{"compound": "Mg₄InAl₃Cr₄S₁₆", "space_group": "No. 10", "method": "HSE06 hybrid DFT", "D_calc [g/cc]": 3.13, "energy above the convex hull of competing phases [meV per atom]": 11}
{"compound": "ScTi₂Sn", "space_group": "No. 63", "method": "r2SCAN+rVV10", "mean atomic volume [Å³/atom]": 19.7}